Simulation summary

With DFT (PBEsol), we obtain for ZnV5 [Cmmm] an elastic Debye temperature of 404.2 K.
Calculations on WZr2Si6 [C222] with hybrid DFT (HSE06) yield an elastic Debye temperature of 601.0 K.
With DFT-LDA, we obtain for Zn3CdTeSSe2 [Amm2] an elastic Debye temperature of 241.4 K and an energy of mixing from CdZn3S2Se2 and CdZn3Te2Se2 in the Amm2 structure of 52.80 meV/atom.
Calculations on Ag3SF [R3] with DFT (PBEsol) yield an elastic Debye temperature of 180.1 K.
With DFT (r2SCAN), we obtain for AlCuRu2 [P4/mmm] an elastic Debye temperature of 487.7 K.
With DFT (PBEsol), we obtain for Mg2RaTeS2 [Immm] an elastic Debye temperature of 241.8 K.
With DFT (PBEsol), we obtain for BeHgZn2S4 [R3m] an elastic Debye temperature of 304.6 K.
Calculations on PbLaO2Cl [I4mm] with DFT (PBEsol) yield an elastic Debye temperature of 217.9 K.
Calculations on NbFr2SeCl5 [I4mm] with DFT (PBEsol) yield an elastic Debye temperature of 113.0 K.
Calculations on Sr3CaS4 [P4/mmm] with DFT (PBEsol) yield an elastic Debye temperature of 357.9 K.
With optB88-vdW, we obtain for BaAl2S4 (barium thioaluminate) [I422] an elastic Debye temperature of 301.6 K.
Calculations on In3AsS2 [Immm] with DFT (PBEsol) yield an elastic Debye temperature of 270.9 K.
Calculations on Zn4Se2STe [Pm] with PET-OMat-S (machine-learned potential) yield an elastic Debye temperature of 260.3 K.
With DFT (PBEsol), we obtain for VZn5 [Cmmm] an elastic Debye temperature of 387.8 K.
Calculations on IrRuMo4W2 [Pmmm] with DFT (PBEsol) yield an elastic Debye temperature of 396.5 K.
Calculations on SrAg2SiSTe3 [Cm] with DFT (PBEsol) yield an elastic Debye temperature of 141.8 K.
With DFT (PBEsol), we obtain for MnCaS2O8 [C2/m] an elastic Debye temperature of 446.5 K.
Calculations on SnZnLi2Te4 [I-42m] with DFT (PBEsol) yield an elastic Debye temperature of 160.8 K.
Calculations on AuCuK2O4 [Amm2] with DFT (PBEsol) yield an elastic Debye temperature of 236.8 K.
Calculations on Mo5Pt [Cmmm] with DFT (PBEsol) yield an elastic Debye temperature of 344.7 K.
Calculations on LaAgPt2Tl2 [Cccm] with hybrid DFT (HSE06) yield an elastic Debye temperature of 188.5 K.
Calculations on In2Au3AgPd6 [Cm] with DFT (PBEsol) yield an elastic Debye temperature of 261.1 K.
Calculations on AgSeO3 [P21/m] with HSEsol yield an elastic Debye temperature of 361.3 K.
Calculations on SrGaAlS4 [P4/nbm] with hybrid DFT (HSE06) yield an elastic Debye temperature of 310.6 K.
With BEEF-vdW, we obtain for CoFeTaSi [F-43m] an elastic Debye temperature of 399.5 K.
Calculations on Sn2Cs2PSb [P3m1] with SOGGA11 yield an elastic Debye temperature of 147.1 K.
With EAM (force field), we obtain for AlAu2Ag2 [C2/m] an elastic Debye temperature of 206.6 K.
With DFT (PBEsol), we obtain for NbRb2Cl3F [Immm] an elastic Debye temperature of 222.8 K.
Calculations on ZrRu2N [Cmmm] with DFT (PBEsol) yield an elastic Debye temperature of 427.4 K.
Calculations on NiB (nickel monoboride) [Pnma] with PET-OMAD-S (machine-learned potential) yield an elastic Debye temperature of 651.3 K.
Calculations on Au3Zn [P4/mmm] with DFT (PBEsol) yield an elastic Debye temperature of 154.7 K.
With DFT (PBEsol), we obtain for AgHg2BS4 [Pmn21] an elastic Debye temperature of 227.6 K.